Computed values

rhombohedral LuHf2N2 (No. 166) | DFT (PBEsol) | net spin moment: 0.0 Bohr magnetons per atom
trigonal FeAsO4 (No. 152) | r²SCAN+U | mass density: 3.66 g/cm^3 | energy relative to competing phases: 24 meV atom⁻¹; vs experimental value: FeAsO4 (monoclinic, P21/c): density 4.32 g/cm³ (single crystal, specific gravity)
cubic KNiCrF6 (No. 216), element: Ni | PBEsol+U+V | mean U_LR: 8.39 eV | linear-response inter-site V averaged over the ligands: 1.33 eV | PBEsol+U+V d-orbital weight at the VBM: 44 %
hexagonal Mo3P5 (No. 187) | DFT (r2SCAN) | E_f: -0.6 eV atom⁻¹
orthorhombic UVB4 (No. 55) | DFT (r2SCAN) (remark: the magnetic order is undecided) | highest magnetic moment on any atom: 1.43 Bohr magnetons | Js: 0.38 T | Fermi-level spin polarization magnitude: 49 %
hexagonal LaAgSi (No. 187) | DFT (r2SCAN) | volume per atom: 24 Å^3/atom
BaCa2Br6 (C2/c) | r²SCAN+rVV10 | net spin moment: 0.0 Bohr magnetons per atom
orthorhombic TcOF2 (No. 36) | r²SCAN+rVV10 | calculated direct gap Eg^dir: 1.12 eV
monoclinic OsPS (No. 14) | hybrid DFT (HSE06) | calculated energy band gap: 1.4 eV
monoclinic YPt2Sn2 (No. 11) | DFT (r2SCAN) | volume per atom: 22 Å^3/atom
tetragonal BaRu2Ge2 (No. 139) | DFT (r2SCAN) | volume per atom: 21 Å^3/atom
trigonal LuScBe2Ga2 (No. 156) | DFT (r2SCAN) | volume per atom: 16 Å^3/atom
monoclinic Gd2Y3P4 (No. 12) | DFT (PBE) | volume per atom: 25 Å^3/atom
SrCO3 (R3m) | an optimally tuned hybrid (PBE-based) | tuned SR EXX fraction: 42.1 % | WF spread Ω for the orbital used to tune the hybrid: 2.90 Å²
tetragonal CdPdCl4 (No. 112) | DFT (r2SCAN) | mass density: 3.75 g/cm^3 | energy relative to competing phases: 65 meV atom⁻¹ | cohesive energy: 2.69 eV atom⁻¹
monoclinic FeSbO4 (No. 13) | r²SCAN+U | E_f: -1.6 eV atom⁻¹
monoclinic Tl2PtI6 (No. 14) | DFT (PBE) | net spin moment: 0.0 Bohr magnetons per atom
triclinic NiMn2Cl6 (No. 2) | hybrid DFT (HSE06) | HSE06 band gap: 3.27 eV
tetragonal Ce2LuIr3Sb3 (No. 119) | DFT (PBE) | volume per atom: 24 Å^3/atom
TbCo2Ge2 (I4/mmm) | DFT (PBE) | mass density: 8.80 g/cm^3 | energy relative to competing phases: -88 meV atom⁻¹ | Fermi-level density of states: 0.62 per eV per atom
cubic ZrRu2S4 (No. 227) | DFT (PBE) | volume per atom: 19 Å^3/atom
cubic CsPaS3 (No. 221), temperature: 300 | Boltzmann equation in PET-OMat (on a structure that the potential relaxed and DFT didn't) | phonon mean free path at 50% cumulative lattice thermal conductivity at room temperature (BTE, machine-learning potential): 14.1 nm
trigonal BiSeI (No. 156) | DFT (r2SCAN) | mass density: 6.28 g/cm^3 | energy relative to competing phases: 9 meV atom⁻¹ | cohesive energy: 2.51 eV atom⁻¹; vs experimental value: BiSeI (Pnma): density 7.16 g/cm³ (298 K, X-ray)
monoclinic Y2HfO5 (No. 8) | hybrid DFT (HSE06) | calculated energy band gap: 4.7 eV